crystal  symmetry  case  method  remark  result
Pd₂Al  C2/m  -  r2SCAN meta-GGA  -  electronic density of states near the Fermi level (within about 0.2 eV) 0.263 states/eV per atom; shear modulus (VRH average) 55.67 GPa; Young's modulus E in the Hill approximation 150.9 GPa; Voigt-Reuss-Hill Poisson ratio ν_VRH 0.356; polycrystalline longitudinal sound velocity 5.199 km s⁻¹; speed of sound (shear waves, polycrystal) 2.461 km s⁻¹
CrAl₃  I4/mmm  -  r2SCAN+rVV10  not the ground state  electronic density of states near the Fermi level (within about 0.2 eV) 0.315 states/eV per atom; spin polarization near the Fermi level -15.02 %; highest spin moment of any atom 2.829 Bohr magnetons
V₆GaIr  Pm3̄  -  DFT (PBEsol)  -  electronic density of states near the Fermi level (within about 0.2 eV) 0.976 states/eV per atom
Nb₃MoN₄  P6̄m2  +0.5% biaxial strain in the (0001) plane  DFT-LDA  -  electronic density of states near the Fermi level (within about 0.2 eV) 0.278 states/eV per atom
Au₆Al  R3̄  at 20 GPa  optB86b-vdW  -  electronic density of states near the Fermi level (within about 0.2 eV) 0.290 states/eV per atom
Sc₂Bi₂TeSe  P4mm  +2% biaxial strain in the (100) plane, other dimensions held  r2SCAN meta-GGA  -  electronic density of states near the Fermi level (within about 0.2 eV) 0.127 states/eV per atom; strain energy per atom 7.340 meV per atom; mean in-plane stress (negative in compression) 2.182 GPa
RhAg₃Cu₄  P2/m  +0.8% biaxial strain in the (001) plane  HSE06 hybrid DFT  -  electronic density of states near the Fermi level (within about 0.2 eV) 0.356 states/eV per atom
WCoNi₂Ge₂  P4mm  -  DFT (PBEsol)  -  electronic density of states near the Fermi level (within about 0.2 eV) 1.081 states/eV per atom; spin polarization near the Fermi level -25.13 %; highest spin moment of any atom 0.532 Bohr magnetons